Computed values

PBE0-D3(BJ) predicts that gaseous WBr has an energy of the broken-symmetry quartet relative to the sextet of 84.0 kJ/mol.